Crystal, Space group, Case, Theory, Remark, Result
HfZr, P-6m2, -, PBE, -, mean density of states in a window of roughly ±0.2 eV centred on EF 0.906 states/eV per atom; Fermi-surface average of vF 3.164 10⁵ m/s
rhombohedral Si₅C₃Ge₂, "R3m, rhombohedral", under +3.38% shear between [0001] and [11̄00], GFN1-xTB (tight binding), -, mean density of states in a window of roughly ±0.2 eV centred on EF 0.188 states/eV per atom
cubic Li₂RhAl, "F4̄3m, cubic", under uniaxial strain of +2.4% in the [110] direction, r2SCAN, -, mean density of states in a window of roughly ±0.2 eV centred on EF 0.317 states/eV per atom; Fermi-surface average of vF 8.106 10⁵ m/s; strain energy per atom 2.920 meV atom⁻¹; uniaxial stress σ (positive in tension) 2.997 GPa
tetragonal iridium oxide (IrO₂), "P4₂/mnm, tetragonal", "(001)-plane biaxial strain: -2.25%, cell clamped out of plane", LDA, -, mean density of states in a window of roughly ±0.2 eV centred on EF 0.411 states/eV per atom; strain energy per atom 23.13 meV atom⁻¹; average of the two in-plane principal stresses (tension taken as positive) -17.11 GPa
tetragonal Pb₂TiRuO₆, "I4/m, tetragonal", under uniaxial strain of -1.6% in the [001] direction, PBEsol, -, mean density of states in a window of roughly ±0.2 eV centred on EF 0.329 states/eV per atom; near-EF spin polarization -43.71 %; maximum site-projected spin moment 1.291 μB; strain energy per atom 2.395 meV atom⁻¹; uniaxial stress σ (positive in tension) -3.750 GPa
InAlO3, Pm-3m, on the lattice of YAlO3, MS2, -, mean density of states in a window of roughly ±0.2 eV centred on EF 0.209 states/eV per atom
monoclinic Ni₄SiTi₃, "Pm, monoclinic", -, PBE, doubtful, mean density of states in a window of roughly ±0.2 eV centred on EF 0.539 states/eV per atom
monoclinic TaW₃Ag, "Cm, monoclinic", -, PBE, "doubtful: the average over energy may be far from the value at the Fermi level itself, and can even change the other way", mean density of states in a window of roughly ±0.2 eV centred on EF 0.649 states/eV per atom
rhombohedral PbSiSb₂, "R3m, rhombohedral", pressure: 2 GPa, PBE+SOC, -, mean density of states in a window of roughly ±0.2 eV centred on EF 0.398 states/eV per atom
orthorhombic WMo, "Amm2, orthorhombic", under uniaxial strain of +1.5% in the [010] direction, LDA, -, mean density of states in a window of roughly ±0.2 eV centred on EF 0.539 states/eV per atom
trigonal HfPt₂Se₆, "P3̄m1, trigonal", -, PBE+D3(BJ), -, mean density of states in a window of roughly ±0.2 eV centred on EF 0.130 states/eV per atom
NaTl, Fd-3m, +1% biaxial strain in the (110) plane, r2SCAN, -, mean density of states in a window of roughly ±0.2 eV centred on EF 0.335 states/eV per atom; Fermi-surface average of vF 6.638 10⁵ m/s
orthorhombic CoNi₂Si₆, "Immm, orthorhombic", (001)-plane biaxial strain: -2.4%, r2SCAN, -, mean density of states in a window of roughly ±0.2 eV centred on EF 0.122 states/eV per atom
orthorhombic Nb₂CN, "Pmm2, orthorhombic", (100)-plane biaxial strain: +2%, BLYP, -, mean density of states in a window of roughly ±0.2 eV centred on EF 0.614 states/eV per atom; Fermi-surface average of vF 3.305 10⁵ m/s; strain energy per atom 16.50 meV atom⁻¹; average of the two in-plane principal stresses (tension taken as positive) 11.13 GPa
C15 NbCr₂, "Fd3̄m, cubic", -, r2SCAN+rVV10, -, mean density of states in a window of roughly ±0.2 eV centred on EF 0.974 states/eV per atom
rhombohedral HfZrTiTe₆, "R3, rhombohedral", -, LDA, -, mean density of states in a window of roughly ±0.2 eV centred on EF 0.407 states/eV per atom
FeB-type hafnium monosilicide, "Pnma, orthorhombic", -, RPBE, -, mean density of states in a window of roughly ±0.2 eV centred on EF 0.215 states/eV per atom
tetragonal SrZn₂Ge₂, "I4/mmm, tetragonal", +2% axial strain along [100] at fixed cross-section, PBE, -, mean density of states in a window of roughly ±0.2 eV centred on EF 0.229 states/eV per atom
tetragonal Ni₃Ag₃Sn₂, "P4̄m2, tetragonal", "(110)-plane biaxial strain: -3%, cell clamped out of plane", PBE, -, mean density of states in a window of roughly ±0.2 eV centred on EF 0.488 states/eV per atom
tetragonal AgCuIn₄, "I422, tetragonal", under uniaxial strain of +2% in the [001] direction, r2SCAN, -, mean density of states in a window of roughly ±0.2 eV centred on EF 0.381 states/eV per atom; uniaxial stress σ (positive in tension) 0.502 GPa
monoclinic TiTaVSi₆, "P2, monoclinic", (100)-plane biaxial strain: +1%, optB86b-vdW, -, mean density of states in a window of roughly ±0.2 eV centred on EF 0.310 states/eV per atom
hexagonal Pd₆GeSi₂, "P6̄2m, hexagonal", -, PBE, -, mean density of states in a window of roughly ±0.2 eV centred on EF 0.197 states/eV per atom
PdTaNbS₆, -, "sheet, +6% uniaxial strain along the shortest lattice vector, other dimensions fixed", PBEsol, -, mean density of states in a window of roughly ±0.2 eV centred on EF 0.117 states/eV per atom; strain energy per atom 36.91 meV atom⁻¹; 2D uniaxial stress σ (positive in tension) 5.836 N/m
Pb2SnGe, P-4m2, -1% uniaxial strain along [110], LDA, -, mean density of states in a window of roughly ±0.2 eV centred on EF 0.138 states/eV per atom; strain energy per atom 0.391 meV atom⁻¹; uniaxial stress σ (positive in tension) -0.389 GPa